Task: estimate the r²SCAN result for substitutional Y on the La site (Y_{La}) in La2Rh2In (P4/mbm) (1 in 12).
Answer: D(E) averaged from about 0.4 eV below to about 0.4 eV above E_F 0.600 states/eV per atom

Task: estimate the r²SCAN result for CoCu3(11-20) surface (P-6m2) (3.7 Å film).
Answer: theoretical E_gap 0.00 eV